First-principles data

Ba2PtGa5 (Cmcm) / r2SCAN / permittivity at 633 nm (ε1) -0.85 / permittivity at 633 nm (ε2) 18
Zn2Ag2Y (#12) / r2SCAN / permittivity at 633 nm (ε1) -3.9 / permittivity at 633 nm (ε2) 17
In3Zn2La3 (#63) / r2SCAN / permittivity at 633 nm (ε1) -0.34 / permittivity at 633 nm (ε2) 23
Ga4PtPd3Ba2 (#115) / r2SCAN / permittivity at 633 nm (ε1) -9.8 / permittivity at 633 nm (ε2) 11
NbSiTe (#129) / r2SCAN+rVV10 / permittivity at 633 nm (ε1) 12 / permittivity at 633 nm (ε2) 9.1
Ni5MgAs3 (#63) / r2SCAN / permittivity at 633 nm (ε1) -5.6 / permittivity at 633 nm (ε2) 18
Zn5Au3Sr2 (#72) / r2SCAN / permittivity at 633 nm (ε1) -15 / permittivity at 633 nm (ε2) 15
FePd3 (I4/mmm) / r2SCAN / permittivity at 633 nm (ε1) -9.8 / permittivity at 633 nm (ε2) 31
Pt3Hf2Sc (#59) / r2SCAN / permittivity at 633 nm (ε1) -3.0 / permittivity at 633 nm (ε2) 11
RhZrHf2 (#123) / r2SCAN / permittivity at 633 nm (ε1) -7.3 / permittivity at 633 nm (ε2) 25
PrPdZn (P-62m) / r2SCAN / permittivity at 633 nm (ε1) -4.4 / permittivity at 633 nm (ε2) 17
Ga4ZnAg3Sr2 (#115) / r2SCAN / permittivity at 633 nm (ε1) -13 / permittivity at 633 nm (ε2) 13
ZnPdLaSi2 (#119) / r2SCAN / permittivity at 633 nm (ε1) 3.4 / permittivity at 633 nm (ε2) 17
Cu6PtPd5 (#65) / r2SCAN / permittivity at 633 nm (ε1) -8.5 / permittivity at 633 nm (ε2) 20
TiNb5 (C2/m) / r2SCAN / permittivity at 633 nm (ε1) -4.7 / permittivity at 633 nm (ε2) 15
Ag2MgBa3 (#123) / r2SCAN / permittivity at 633 nm (ε1) 3.5 / permittivity at 633 nm (ε2) 7.8